Simulation summary

CaGdCuS3 in Cmcm
functional: r2SCAN
n-type DOS effective mass: 1.2 m_e
300 K effective density of conduction-band states NC: 3.3e+19 cm^-3
energy of the next same-spin conduction band above the lowest conduction band: 0.44 eV
effective mass of a hole (m*h): 1.4 m_e
hole DOS mass mdh: 1.8 m_e
effective valence band density of states (300 K): 6.2e+19 cm^-3

Ba2ZnB6O12 in P-1
functional: r2SCAN
n-type DOS effective mass: 0.66 m_e
300 K effective density of conduction-band states NC: 1.3e+19 cm^-3
energy separation between the two lowest conduction bands: 1.33 eV
effective mass of a hole (m*h): 2.9 m_e
hole DOS mass mdh: 5.4 m_e
effective valence band density of states (300 K): 3.1e+20 cm^-3

BaLaMnSnO6 in Cm
functional: r²SCAN+U
n-type DOS effective mass: 1.1 m_e
300 K effective density of conduction-band states NC: 3.1e+19 cm^-3
energy of the next same-spin conduction band above the lowest conduction band: 2.82 eV
energy offset to the CBM of the other spin channel: 1.78 eV
effective mass of a hole (m*h): 1.1 m_e
hole DOS mass mdh: 0.84 m_e

NdDyH2I4 in P-6m2
functional: r²SCAN+rVV10
n-type DOS effective mass: 4.3 m_e
300 K effective density of conduction-band states NC: 2.2e+20 cm^-3
energy separation between the two lowest conduction bands: 0.37 eV
effective mass of a hole (m*h): 1.6 m_e
hole DOS mass mdh: 2.3 m_e
effective valence band density of states (300 K): 8.8e+19 cm^-3

Cs2CaGeCl6 in Fm-3m
functional: r²SCAN+rVV10
n-type DOS effective mass: 1.7 m_e
300 K effective density of conduction-band states NC: 5.4e+19 cm^-3
energy separation between the two lowest conduction bands: 0.33 eV
effective mass of a hole (m*h): 1.5 m_e
hole DOS mass mdh: 3.6 m_e
effective valence band density of states (300 K): 1.7e+20 cm^-3

barium hydrogen sulfide (Ba(SH)2) in P-3m1
functional: r²SCAN+rVV10
n-type DOS effective mass: 1.6 m_e
300 K effective density of conduction-band states NC: 4.9e+19 cm^-3
energy separation between the two lowest conduction bands: 1.34 eV
effective mass of a hole (m*h): 1.2 m_e
hole DOS mass mdh: 2.3 m_e
effective valence band density of states (300 K): 8.7e+19 cm^-3

Sr2TcO3N in Cmcm
functional: r2SCAN
n-type DOS effective mass: 4.2 m_e
300 K effective density of conduction-band states NC: 2.1e+20 cm^-3
energy of the next same-spin conduction band above the lowest conduction band: 0.19 eV
effective mass of a hole (m*h): 0.60 m_e
hole DOS mass mdh: 6.2 m_e
effective valence band density of states (300 K): 3.8e+20 cm^-3

Sb(HF2)F4 in C2/m
functional: r²SCAN+rVV10
n-type DOS effective mass: 0.87 m_e
300 K effective density of conduction-band states NC: 2e+19 cm^-3
effective mass of a hole (m*h): 4.1 m_e
hole DOS mass mdh: 5.0 m_e
effective valence band density of states (300 K): 2.8e+20 cm^-3
energy spacing of the two uppermost valence bands: 0.46 eV

Li4FeSbO6 in C2
functional: r²SCAN+U
n-type DOS effective mass: 17 m_e
300 K effective density of conduction-band states NC: 1.8e+21 cm^-3
energy of the next same-spin conduction band above the lowest conduction band: 0.02 eV
effective mass of a hole (m*h): 5.6 m_e
hole DOS mass mdh: 8.1 m_e
effective valence band density of states (300 K): 5.8e+20 cm^-3

Na2MgGeBr6 in R3
functional: r²SCAN+rVV10
n-type DOS effective mass: 1.9 m_e
300 K effective density of conduction-band states NC: 6.7e+19 cm^-3
energy separation between the two lowest conduction bands: 0.59 eV
effective mass of a hole (m*h): 5.3 m_e
hole DOS mass mdh: 11 m_e
effective valence band density of states (300 K): 9.7e+20 cm^-3

C11H8N4O7 in P-1
functional: r²SCAN+rVV10
n-type DOS effective mass: 5.3 m_e
300 K effective density of conduction-band states NC: 3.1e+20 cm^-3
energy separation between the two lowest conduction bands: 0.05 eV
effective mass of a hole (m*h): 5.7 m_e
hole DOS mass mdh: 7.9 m_e
effective valence band density of states (300 K): 5.5e+20 cm^-3

RaCuScS3 in Cmcm
functional: r2SCAN
n-type DOS effective mass: 0.76 m_e
300 K effective density of conduction-band states NC: 1.7e+19 cm^-3
energy separation between the two lowest conduction bands: 0.32 eV
effective mass of a hole (m*h): 0.87 m_e
hole DOS mass mdh: 1.0 m_e
effective valence band density of states (300 K): 2.7e+19 cm^-3

RbK2TiCl6 in P1
functional: r²SCAN+U+rVV10
n-type DOS effective mass: 11 m_e
300 K effective density of conduction-band states NC: 8.7e+20 cm^-3
energy of the next same-spin conduction band above the lowest conduction band: 0.02 eV
energy offset to the CBM of the other spin channel: 0.63 eV
effective mass of a hole (m*h): 24 m_e
hole DOS mass mdh: 10 m_e

K3RuH7 in Fmm2
functional: r2SCAN
n-type DOS effective mass: 0.96 m_e
300 K effective density of conduction-band states NC: 2.4e+19 cm^-3
energy separation between the two lowest conduction bands: 0.30 eV
effective mass of a hole (m*h): 26 m_e
hole DOS mass mdh: 31 m_e
effective valence band density of states (300 K): 4.3e+21 cm^-3

Li2VBr2Cl2 in Cmmm
functional: r²SCAN+U
n-type DOS effective mass: 8.7 m_e
300 K effective density of conduction-band states NC: 6.5e+20 cm^-3
energy of the next same-spin conduction band above the lowest conduction band: 0.13 eV
effective mass of a hole (m*h): 9.7 m_e
hole DOS mass mdh: 20 m_e
effective valence band density of states (300 K): 2.2e+21 cm^-3

CuMo2O7 in P2/c
functional: r2SCAN
n-type DOS effective mass: 4.1 m_e
300 K effective density of conduction-band states NC: 2.1e+20 cm^-3
energy of the next same-spin conduction band above the lowest conduction band: 0.09 eV
hole DOS mass mdh: 13 m_e
effective valence band density of states (300 K): 1.2e+21 cm^-3
ΔE to next VB (same spin): 0.07 eV

Cs4AgAuSb2 in C2/m
functional: r²SCAN+rVV10
n-type DOS effective mass: 0.74 m_e
300 K effective density of conduction-band states NC: 1.6e+19 cm^-3
energy separation between the two lowest conduction bands: 0.79 eV
effective mass of a hole (m*h): 2.1 m_e
hole DOS mass mdh: 2.2 m_e
effective valence band density of states (300 K): 8.5e+19 cm^-3

ZnNiVO(PO4)2 in Pnma
functional: r²SCAN+U
n-type DOS effective mass: 10 m_e
300 K effective density of conduction-band states NC: 8.3e+20 cm^-3
energy of the next same-spin conduction band above the lowest conduction band: 0.00 eV
effective mass of a hole (m*h): 10 m_e
hole DOS mass mdh: 10 m_e
effective valence band density of states (300 K): 8.1e+20 cm^-3

ZnGa2Te2Se2 in P1
functional: r²SCAN+rVV10
n-type DOS effective mass: 0.25 m_e
300 K effective density of conduction-band states NC: 3.2e+18 cm^-3
energy separation between the two lowest conduction bands: 0.32 eV
effective mass of a hole (m*h): 0.47 m_e
hole DOS mass mdh: 1.2 m_e
effective valence band density of states (300 K): 3.3e+19 cm^-3

CaIrSiO6 in P-31c
functional: r2SCAN
n-type DOS effective mass: 3.2 m_e
300 K effective density of conduction-band states NC: 1.5e+20 cm^-3
energy of the next same-spin conduction band above the lowest conduction band: 0.00 eV
effective mass of a hole (m*h): 4.5 m_e
hole DOS mass mdh: 4.4 m_e
effective valence band density of states (300 K): 2.3e+20 cm^-3

Ba3FeF9 in Pnma
functional: r²SCAN+U
n-type DOS effective mass: 21 m_e
300 K effective density of conduction-band states NC: 2.4e+21 cm^-3
energy of the next same-spin conduction band above the lowest conduction band: 0.00 eV
energy offset to the CBM of the other spin channel: 3.39 eV
effective mass of a hole (m*h): 35 m_e
hole DOS mass mdh: 20 m_e

KMnSn2Cl8 in P-1
functional: r²SCAN+U+rVV10
n-type DOS effective mass: 1.8 m_e
300 K effective density of conduction-band states NC: 5.9e+19 cm^-3
energy of the next same-spin conduction band above the lowest conduction band: 2.91 eV
energy offset to the CBM of the other spin channel: 2.34 eV
effective mass of a hole (m*h): 1.6 m_e
hole DOS mass mdh: 1.7 m_e

RbAgTiCl6 in P312
functional: r²SCAN+rVV10
n-type DOS effective mass: 5.6 m_e
300 K effective density of conduction-band states NC: 3.4e+20 cm^-3
energy separation between the two lowest conduction bands: 0.09 eV
effective mass of a hole (m*h): 10 m_e
hole DOS mass mdh: 12 m_e
effective valence band density of states (300 K): 9.8e+20 cm^-3

CsMgVCl6 in C2
functional: r²SCAN+U+rVV10
n-type DOS effective mass: 4.9 m_e
300 K effective density of conduction-band states NC: 2.8e+20 cm^-3
energy of the next same-spin conduction band above the lowest conduction band: 1.47 eV
energy offset to the CBM of the other spin channel: 1.21 eV
effective mass of a hole (m*h): 17 m_e
hole DOS mass mdh: 12 m_e

FrTl3Br8 in P-3m1
functional: r²SCAN+rVV10
n-type DOS effective mass: 0.53 m_e
300 K effective density of conduction-band states NC: 9.6e+18 cm^-3
energy separation between the two lowest conduction bands: 0.93 eV
effective mass of a hole (m*h): 8.8 m_e
hole DOS mass mdh: 10 m_e
effective valence band density of states (300 K): 8.2e+20 cm^-3

NaAgBe2F6 in C2/c
functional: r2SCAN
n-type DOS effective mass: 0.68 m_e
300 K effective density of conduction-band states NC: 1.4e+19 cm^-3
energy separation between the two lowest conduction bands: 1.94 eV
effective mass of a hole (m*h): 43 m_e
hole DOS mass mdh: 30 m_e
effective valence band density of states (300 K): 4.1e+21 cm^-3

Cs2Sr3I8 in C2/m
functional: r²SCAN+rVV10
n-type DOS effective mass: 0.41 m_e
300 K effective density of conduction-band states NC: 6.7e+18 cm^-3
energy separation between the two lowest conduction bands: 0.26 eV
effective mass of a hole (m*h): 8.9 m_e
hole DOS mass mdh: 8.5 m_e
effective valence band density of states (300 K): 6.2e+20 cm^-3

RbCeZnS3 in Cmcm
functional: r²SCAN+rVV10
n-type DOS effective mass: 19 m_e
300 K effective density of conduction-band states NC: 2.1e+21 cm^-3
energy of the next same-spin conduction band above the lowest conduction band: 0.00 eV
hole DOS mass mdh: 28 m_e
effective valence band density of states (300 K): 3.8e+21 cm^-3
ΔE to next VB (same spin): 0.00 eV

NaLiCeCl6 in P-31c
functional: r²SCAN+rVV10
n-type DOS effective mass: 48 m_e
300 K effective density of conduction-band states NC: 8.3e+21 cm^-3
energy separation between the two lowest conduction bands: 0.00 eV
effective mass of a hole (m*h): 7.7 m_e
hole DOS mass mdh: 19 m_e
effective valence band density of states (300 K): 2.1e+21 cm^-3

Ca2NiH4 in C2/c
functional: r2SCAN
n-type DOS effective mass: 2.8 m_e
300 K effective density of conduction-band states NC: 1.2e+20 cm^-3
energy separation between the two lowest conduction bands: 0.07 eV
effective mass of a hole (m*h): 3.5 m_e
hole DOS mass mdh: 11 m_e
effective valence band density of states (300 K): 9.2e+20 cm^-3

SrCaBiCmO6 in P-1
functional: r2SCAN
n-type DOS effective mass: 0.59 m_e
300 K effective density of conduction-band states NC: 1.1e+19 cm^-3
energy of the next same-spin conduction band above the lowest conduction band: 0.08 eV
effective mass of a hole (m*h): 9.6 m_e
hole DOS mass mdh: 8.8 m_e
effective valence band density of states (300 K): 6.6e+20 cm^-3

Ca2FeWO6 in P-1
functional: r²SCAN+U
n-type DOS effective mass: 5.4 m_e
300 K effective density of conduction-band states NC: 3.1e+20 cm^-3
energy of the next same-spin conduction band above the lowest conduction band: 0.15 eV
effective mass of a hole (m*h): 8.2 m_e
hole DOS mass mdh: 12 m_e
effective valence band density of states (300 K): 1.1e+21 cm^-3